Calculated properties

Crystal & System & Method & Remark & Result \\
\hline
the reaction Al(CH3)2Cl* → Al(CH3)2* + Cl* on Al/Rh-terminated RhAl(110) precovered with 3.0 CH2CHCH2 per nm² & 1.01 nm² cell & harmonic transition-state theory on rev-vdW-DF2 & this method missed its lab check on clean surfaces' barriers; may be too fast, as any rise to the separated fragments isn't counted & log10 of the forward rate constant in s⁻¹ at 200 °C 5.7; log10 of the forward rate constant in s⁻¹ at 300 °C 6.9; log10 of the forward rate constant in s⁻¹ at 400 °C 7.8; common logarithm of the reaction probability per surface collision from the gas phase at 300 °C, layer blocking not included -0.1 \\
TaF₅* + H* → TaF₄* + HF* at the Si-terminated (101̄2) facet of TaSi₂ with 13.8 H per nm² already preadsorbed & 1.53 nm² cell & harmonic transition-state theory on rev-vdW-DF2 & this method missed its lab check on clean surfaces' barriers; the surface itself rearranges; the barrier may be too high, as the path starts above the reactants' lowest state; the layer rearranges into a higher form than its reference, and a lower one may exist; the barrier may be too low, as DFT didn't follow the whole path; DFT didn't follow the whole path; may be too fast, as any rise to the separated fragments isn't counted & log10 k_fwd (s⁻¹ per site, unit coverages) at 200 °C -9.0; log10 k_fwd (s⁻¹ per site, unit coverages) at 300 °C -5.2; log10 k_fwd (s⁻¹ per site, unit coverages) at 400 °C -2.5 \\
surface reaction CH₃OH_ads → CH₂OH_ads + H_ads on C54-type TiSi₂(131) terminated by both Si and Ti atoms (axis convention a < b < c) & - & harmonic transition-state theory on optB88-vdW//rev-vdW-DF2 & the same calculation in rev-vdW-DF2 missed its lab check on barriers; the barrier may be too low, as DFT didn't follow the whole path & log10 of the forward rate constant in s⁻¹ at 200 °C 1.5; log10 of the forward rate constant in s⁻¹ at 300 °C 3.2; log10 of the forward rate constant in s⁻¹ at 400 °C 4.5; log₁₀(k_−1/s⁻¹), reverse step, per site with θ = 1 for each reacting adsorbate, T = 300 °C 6.4; log10 of the reaction probability per incident gas molecule at 300 °C -1.4 \\
dissociation of adsorbed Ir(hfac)(CO)₂ into adsorbed Ir(hfac)(CO) and adsorbed CO on Ir(211) carrying 5.5 preadsorbed H atoms per nm² & 1.82 nm² cell, hfac: hexafluoroacetylacetonate & harmonic transition-state theory on r²SCAN+rVV10//rev-vdW-DF2 & the same calculation in rev-vdW-DF2 missed its lab check on clean surfaces' barriers; may be too fast, as any rise to the separated fragments isn't counted & log10 of the forward rate constant in s⁻¹ at 200 °C 12.4; log10 of the forward rate constant in s⁻¹ at 300 °C 12.5; log10 of the forward rate constant in s⁻¹ at 400 °C 12.5; common logarithm of the reaction probability per surface collision from the gas phase at 300 °C, layer blocking not included 0.0 \\
reaction Ti(N(CH3)2)2Cl2* + H* → Ti(N(CH3)2)2Cl* + HCl* on Al-terminated Al3Ti(110) precovered with 17.1 H per nm² & 1.4 nm² cell & harmonic transition-state theory on RPBE//rev-vdW-DF2 & the layer rearranges into a higher form than its reference, and a lower one may exist; the search may have missed a lower arrangement of the layer; only an estimate, as no saddle converged; may be too fast, as any rise to the separated fragments isn't counted & log10 k_fwd (s⁻¹ per site, unit coverages) at 200 °C -11.7; log10 k_fwd (s⁻¹ per site, unit coverages) at 300 °C -7.3; log10 k_fwd (s⁻¹ per site, unit coverages) at 400 °C -4.2 \\
the reaction MoCp2* + O* → Mo(Cp)* + cyclo[CH(O)CHCHCHCH]* on Mo(321) & - & harmonic transition-state theory on rev-vdW-DF2 & this method missed its lab check on barriers; an adsorbate's ring lies on the surface, and has nearly left its metal; the barrier may be far too high, as the path may not begin at the reactant's lowest pose; only an estimate, as no saddle converged & log10 k_fwd (s⁻¹ per site, unit coverages) at 200 °C -16.3; log10 k_fwd (s⁻¹ per site, unit coverages) at 300 °C -11.0; log10 k_fwd (s⁻¹ per site, unit coverages) at 400 °C -7.3 \\
the reaction ScCl3* + SiH3* → ScCl2* + SiH3Cl* on Sc/Si-terminated ScSi(010) (axes c < a < b) & - & harmonic transition-state theory on r²SCAN+rVV10//rev-vdW-DF2 & the same calculation in rev-vdW-DF2 missed its lab check on barriers; no saddle was found on the path & log10 k_fwd (s⁻¹ per site, unit coverages) at 200 °C -13.2; log10 k_fwd (s⁻¹ per site, unit coverages) at 300 °C -8.6; log10 k_fwd (s⁻¹ per site, unit coverages) at 400 °C -5.4; log₁₀(k_−1/s⁻¹), reverse step, per site with θ = 1 for each reacting adsorbate, T = 300 °C 10.0 \\
surface decomposition of Co(NO)* to Co* + NO* on the mixed Co/Si termination of CoSi₂(110) & - & harmonic transition-state theory on rev-vdW-DF2 & this method missed its lab check on barriers & log10 of the forward rate constant in s⁻¹ at 200 °C 9.8; log10 of the forward rate constant in s⁻¹ at 300 °C 10.5; log10 of the forward rate constant in s⁻¹ at 400 °C 11.0; log₁₀(k_−1/s⁻¹), reverse step, per site with θ = 1 for each reacting adsorbate, T = 300 °C 5.4 \\
the reaction HCHO* → HCO* + H* on Ru(0001) precovered with 1.3 hfac per nm² & 1.59 nm² cell, hfac: hexafluoroacetylacetonate & harmonic transition-state theory on optB88-vdW//rev-vdW-DF2 & the same calculation in rev-vdW-DF2 missed its lab check on clean surfaces' barriers & log10 of the forward rate constant in s⁻¹ at 200 °C 12.6; log10 of the forward rate constant in s⁻¹ at 300 °C 12.8; log10 of the forward rate constant in s⁻¹ at 400 °C 12.9; log₁₀(k_−1/s⁻¹), reverse step, per site with θ = 1 for each reacting adsorbate, T = 300 °C 8.4 \\
surface reaction SiCl₃OH_ad → SiCl₂OH_ad + Cl_ad on Si-terminated Mo₃Si(110) in the presence of 11.8 coadsorbed O per nm² & 1.35 nm² cell & harmonic transition-state theory on r²SCAN+rVV10//rev-vdW-DF2 & the same calculation in rev-vdW-DF2 missed its lab check on clean surfaces' barriers; the surface itself rearranges; it may split as it lands; the layer has a lower arrangement that the search missed & log10 of the forward rate constant in s⁻¹ at 200 °C -0.2; log10 of the forward rate constant in s⁻¹ at 300 °C 2.1; log10 of the forward rate constant in s⁻¹ at 400 °C 3.8 \\
the reaction MoCp2* + H* → Mo(Cp)* + CpH* on Si-terminated Mo5Si3(110) & - & harmonic transition-state theory on RPBE//rev-vdW-DF2 & the saddle is only one stage's, and another may be higher; the barrier may be far too high, as the path may not begin at the reactant's lowest pose; DFT didn't follow the whole path; the saddle is mainly another motion than the bond's breaking & log10 k_fwd (s⁻¹ per site, unit coverages) at 200 °C -10.4; log10 k_fwd (s⁻¹ per site, unit coverages) at 300 °C -6.4; log10 k_fwd (s⁻¹ per site, unit coverages) at 400 °C -3.6; log₁₀(k_−1/s⁻¹), reverse step, per site with θ = 1 for each reacting adsorbate, T = 300 °C -12.7 \\
the reaction Ti(CH3CH(CH3)O)2* → Ti(CH3CH(CH3)O)* + CH3CH(CH3)O* on Si/Ti-terminated Ti5Si3(0001) & - & harmonic transition-state theory on optB88-vdW//rev-vdW-DF2 & the same calculation in rev-vdW-DF2 missed its lab check on barriers; the program warned about an electronic state; the saddle has no imaginary mode on a rigid slab & log10 of the forward rate constant in s⁻¹ at 200 °C 5.3; log10 of the forward rate constant in s⁻¹ at 300 °C 6.5; log10 of the forward rate constant in s⁻¹ at 400 °C 7.4; log₁₀(k_−1/s⁻¹), reverse step, per site with θ = 1 for each reacting adsorbate, T = 300 °C 2.7 \\
reaction Rh(C2H4)2(Cp)* → Rh(C2H4)2* + (Cp)* on Rh(111) precovered with 10.2 O per nm² & 1.57 nm² cell & harmonic transition-state theory on rev-vdW-DF2 & this method missed its lab check on clean surfaces' barriers; includes a transfer of charge that depends on the cell, and is probably overstated; the barrier may be too high, as the path starts above the reactants' lowest state; DFT didn't follow the whole path; may be too fast, as any rise to the separated fragments isn't counted & log10 of the forward rate constant in s⁻¹ at 200 °C -2.3; log10 of the forward rate constant in s⁻¹ at 300 °C 0.3; log10 of the forward rate constant in s⁻¹ at 400 °C 2.2 \\
reaction Al(acac)* → Al* + acac* on Al/Cu-terminated θ-CuAl2(101) & acac: acetylacetonate & harmonic transition-state theory on rev-vdW-DF2 & this method missed its lab check on barriers; DFT didn't follow the whole path & log10 of the forward rate constant in s⁻¹ at 200 °C 5.9; log10 of the forward rate constant in s⁻¹ at 300 °C 7.3; log10 of the forward rate constant in s⁻¹ at 400 °C 8.3; log₁₀(k_−1/s⁻¹), reverse step, per site with θ = 1 for each reacting adsorbate, T = 300 °C 7.5 \\
the reaction Al(CH3CH(CH2)CH3)I* → AlI* + CH3CH(CH2)CH3* on Al-terminated D023-ZrAl3(110) & - & harmonic transition-state theory on optB88-vdW//rev-vdW-DF2 & the same calculation in rev-vdW-DF2 missed its lab check on barriers & log10 of the forward rate constant in s⁻¹ at 200 °C 6.9; log10 of the forward rate constant in s⁻¹ at 300 °C 7.9; log10 of the forward rate constant in s⁻¹ at 400 °C 8.5; log₁₀(k_−1/s⁻¹), reverse step, per site with θ = 1 for each reacting adsorbate, T = 300 °C 11.6 \\
reaction Si2Cl6* → 2 SiCl3* on Mo/Si-terminated tetragonal MoSi2(110) & - & harmonic transition-state theory on r²SCAN+rVV10//rev-vdW-DF2 & the same calculation in rev-vdW-DF2 missed its lab check on barriers; the barrier may be too low, as DFT didn't follow the whole path; it probably has a faster way to split & log10 of the forward rate constant in s⁻¹ at 200 °C 8.9; log10 of the forward rate constant in s⁻¹ at 300 °C 9.6; log10 of the forward rate constant in s⁻¹ at 400 °C 10.0; log₁₀(k_−1/s⁻¹), reverse step, per site with θ = 1 for each reacting adsorbate, T = 300 °C 0.4; log10 of the reaction probability per incident gas molecule at 300 °C 0.0 \\
H₂O* dissociation to OH* + H* over Si-terminated HfSi(210) (lattice constants b < c < a) & - & harmonic transition-state theory on r²SCAN+rVV10//rev-vdW-DF2 & the same calculation in rev-vdW-DF2 missed its lab check on barriers & log10 of the forward rate constant in s⁻¹ at 200 °C 7.6; log10 of the forward rate constant in s⁻¹ at 300 °C 8.4; log10 of the forward rate constant in s⁻¹ at 400 °C 9.0; log₁₀(k_−1/s⁻¹), reverse step, per site with θ = 1 for each reacting adsorbate, T = 300 °C 3.0; log10 of the reaction probability per incident gas molecule at 300 °C 0.0 \\
Al–ligand bond cleavage in Al(N(CH₃)₂)2* yielding Al(N(CH₃)₂)* and N(CH₃)₂* on the Al/Ru-terminated RuAl(110) slab & - & harmonic transition-state theory on rev-vdW-DF2 & this method missed its lab check on barriers & log10 of the forward rate constant in s⁻¹ at 200 °C 8.0; log10 of the forward rate constant in s⁻¹ at 300 °C 9.1; log10 of the forward rate constant in s⁻¹ at 400 °C 9.9; log₁₀(k_−1/s⁻¹), reverse step, per site with θ = 1 for each reacting adsorbate, T = 300 °C 9.8 \\
reaction Ti(CH3)2(Cp)* → Ti(CH3)(Cp)* + CH3* on Si-terminated TiSi(210) (axes b < c < a) & - & harmonic transition-state theory on rev-vdW-DF2 & this method missed its lab check on barriers & log10 of the forward rate constant in s⁻¹ at 200 °C 7.9; log10 of the forward rate constant in s⁻¹ at 300 °C 8.7; log10 of the forward rate constant in s⁻¹ at 400 °C 9.4; log₁₀(k_−1/s⁻¹), reverse step, per site with θ = 1 for each reacting adsorbate, T = 300 °C 6.7 \\
the reaction Co(acac)3* → Co(CH3C(O)CHC(CH2)O)(acac)2* + H* on Co/Si-terminated CoSi(100) precovered with 10.2 H per nm² & 1.56 nm² cell, acac: acetylacetonate & harmonic transition-state theory on r²SCAN+rVV10//rev-vdW-DF2 & the same calculation in rev-vdW-DF2 missed its lab check on clean surfaces' barriers; the slab's lower magnetic state isn't used; may be too fast, as any rise to the separated fragments isn't counted & log10 of the forward rate constant in s⁻¹ at 200 °C 2.2; log10 of the forward rate constant in s⁻¹ at 300 °C 3.5; log10 of the forward rate constant in s⁻¹ at 400 °C 4.4; common logarithm of the reaction probability per surface collision from the gas phase at 300 °C, layer blocking not included -9.2 \\
step ZrF₂* + H* → ZrF* + HF* on ZrSi₂(021) in the setting with c < a < b, Si-terminated & - & harmonic transition-state theory on optB88-vdW//rev-vdW-DF2 & the same calculation in rev-vdW-DF2 missed its lab check on barriers; the saddle is only one stage's, and another may be higher; DFT didn't follow the whole path & log10 k_fwd (s⁻¹ per site, unit coverages) at 200 °C -9.1; log10 k_fwd (s⁻¹ per site, unit coverages) at 300 °C -5.0; log10 k_fwd (s⁻¹ per site, unit coverages) at 400 °C -2.1; log₁₀(k_−1/s⁻¹), reverse step, per site with θ = 1 for each reacting adsorbate, T = 300 °C 11.3 \\
reaction CH4* → CH3* + H* on Ru/Si-terminated CsCl-type RuSi(110) precovered with 8.2 CH3 per nm² & 0.97 nm² cell & harmonic transition-state theory on RPBE//rev-vdW-DF2 & the surface itself rearranges; the barrier may be too high, as the path starts above the reactants' lowest state; the layer rearranges into a higher form than its reference, and a lower one may exist & log10 of the forward rate constant in s⁻¹ at 200 °C -17.8; log10 of the forward rate constant in s⁻¹ at 300 °C -13.0; log10 of the forward rate constant in s⁻¹ at 400 °C -9.6 \\
the reaction CH3CHCH2* → CH2CHCH2* + H* on Si-terminated IrSi(011) (axes b < a < c) precovered with 5.1 Cl per nm² & 1.57 nm² cell & harmonic transition-state theory on optB88-vdW//rev-vdW-DF2 & the same calculation in rev-vdW-DF2 missed its lab check on clean surfaces' barriers; the layer rearranges into a higher form than its reference, and a lower one may exist & log10 of the forward rate constant in s⁻¹ at 200 °C 9.5; log10 of the forward rate constant in s⁻¹ at 300 °C 10.1; log10 of the forward rate constant in s⁻¹ at 400 °C 10.6; log₁₀(k_−1/s⁻¹), reverse step, per site with θ = 1 for each reacting adsorbate, T = 300 °C 10.2 \\
formation of Ir(CO)₃* and Cl* from IrCl(CO)₃* on the Al/Ir-terminated IrAl(110) slab with H preadsorbed at an areal density of 7.8 nm⁻² & 1.02 nm² cell & harmonic transition-state theory on RPBE//rev-vdW-DF2 & a bond is so stretched that an adsorbate may be little more than its pieces; an adsorbed state may be short-lived; may be too fast, as any rise to the separated fragments isn't counted & log10 of the forward rate constant in s⁻¹ at 200 °C 10.9; log10 of the forward rate constant in s⁻¹ at 300 °C 11.2; log10 of the forward rate constant in s⁻¹ at 400 °C 11.5 \\
surface reaction Mo(NH₃)(CO)₄(ads) → Mo(CO)₄(ads) + NH₃(ads) on Mo/N-terminated β-Mo₂N(001) & - & harmonic transition-state theory on RPBE//rev-vdW-DF2 & only an estimate, as no saddle converged & log10 of the forward rate constant in s⁻¹ at 200 °C 7.9; log10 of the forward rate constant in s⁻¹ at 300 °C 8.7; log10 of the forward rate constant in s⁻¹ at 400 °C 9.4 \\
reaction Ni(iPr-dad)2* → Ni(CH3CH(CH3)NCHCHNC(CH3)CH3)(iPr-dad)* + H* on Ni/Si-terminated NiSi(111) precovered with 7.8 Ni per nm² & 1.54 nm² cell, iPr-dad: 1,4-diisopropyl-1,4-diazabutadiene & harmonic transition-state theory on RPBE//rev-vdW-DF2 & the barrier may be too high, as the path starts above the reactants' lowest state; may be too fast, as any rise to the separated fragments isn't counted & log10 of the forward rate constant in s⁻¹ at 200 °C 2.1; log10 of the forward rate constant in s⁻¹ at 300 °C 4.0; log10 of the forward rate constant in s⁻¹ at 400 °C 5.4; log10 of the reaction probability per incident gas molecule at 300 °C -14.4 \\
reaction Ni(PF3)* → Ni* + PF3* on Ni-terminated δ-Ni2Si(100) (axes b < a < c) precovered with 1.9 PF3 per nm² & 1.05 nm² cell & harmonic transition-state theory on rev-vdW-DF2 & this method missed its lab check on clean surfaces' barriers & log10 of the forward rate constant in s⁻¹ at 200 °C 3.5; log10 of the forward rate constant in s⁻¹ at 300 °C 5.1; log10 of the forward rate constant in s⁻¹ at 400 °C 6.2; log₁₀(k_−1/s⁻¹), reverse step, per site with θ = 1 for each reacting adsorbate, T = 300 °C 5.4 \\
surface reaction CC(O)CC(CF₂)O* → CCCC(CF₂)O* + O* over η2-CuAl(001) (Al/Cu termination, b < c < a setting) & - & harmonic transition-state theory on r²SCAN+rVV10//rev-vdW-DF2 & the same calculation in rev-vdW-DF2 missed its lab check on barriers; the surface itself rearranges & log10 of the forward rate constant in s⁻¹ at 200 °C 0.4; log10 of the forward rate constant in s⁻¹ at 300 °C 2.7; log10 of the forward rate constant in s⁻¹ at 400 °C 4.3; log₁₀(k_−1/s⁻¹), reverse step, per site with θ = 1 for each reacting adsorbate, T = 300 °C -5.4 \\
the reaction SiH3CH3* → CH3* + SiH3* on Si-terminated tetragonal WSi2(112) precovered with 14.5 Si per nm² & 1.24 nm² cell & harmonic transition-state theory on optB88-vdW//rev-vdW-DF2 & the same calculation in rev-vdW-DF2 missed its lab check on clean surfaces' barriers; the surface itself rearranges; the layer rearranges into a lower form than its reference; an adsorbed state may be short-lived; the search may have missed a lower arrangement of the layer & log10 of the forward rate constant in s⁻¹ at 200 °C -8.2; log10 of the forward rate constant in s⁻¹ at 300 °C -4.7; log10 of the forward rate constant in s⁻¹ at 400 °C -2.2 \\
the reaction SiH3N(CH3)2* → SiH2N(CH3)2* + H* on Si-terminated NbSi2(10-12) precovered with 3.9 N(CH3)2 per nm² & 1.53 nm² cell & harmonic transition-state theory on r²SCAN+rVV10//rev-vdW-DF2 & the same calculation in rev-vdW-DF2 missed its lab check on clean surfaces' barriers; an adsorbed state may be short-lived; the layer rearranges into a higher form than its reference, and a lower one may exist; getting through the layer probably has a higher barrier; no saddle, as the path falls straight to the products; may be too fast, as any rise to the separated fragments isn't counted & log10 of the forward rate constant in s⁻¹ at 200 °C 12.2; log10 of the forward rate constant in s⁻¹ at 300 °C 11.7; log10 of the forward rate constant in s⁻¹ at 400 °C 11.4 \\
the reaction dmap* + H2O2* → Hdmap* + OOH* on Cu(111) & Hdmap: 1-dimethylamino-2-propanol, dmap: 1-dimethylamino-2-propoxide & harmonic transition-state theory on rev-vdW-DF2 & this method missed its lab check on barriers & log10 k_fwd (s⁻¹ per site, unit coverages) at 200 °C 10.8; log10 k_fwd (s⁻¹ per site, unit coverages) at 300 °C 11.2; log10 k_fwd (s⁻¹ per site, unit coverages) at 400 °C 11.5; log₁₀(k_−1/s⁻¹), reverse step, per site with θ = 1 for each reacting adsorbate, T = 300 °C 13.1 \\
surface reaction AlI₃* → AlI₂* + I* over Al₃Sc(111) (Al/Sc termination) at a Me-amd coverage of 2.5 per nm² & 2.03 nm² cell, Me-amd: N,N'-dimethylacetamidinate & harmonic transition-state theory on optB88-vdW//rev-vdW-DF2 & the same calculation in rev-vdW-DF2 missed its lab check on clean surfaces' barriers; an adsorbed state may be short-lived; it may split as it lands; may be too fast, as any rise to the separated fragments isn't counted & log10 of the forward rate constant in s⁻¹ at 200 °C 10.7; log10 of the forward rate constant in s⁻¹ at 300 °C 11.1; log10 of the forward rate constant in s⁻¹ at 400 °C 11.3 \\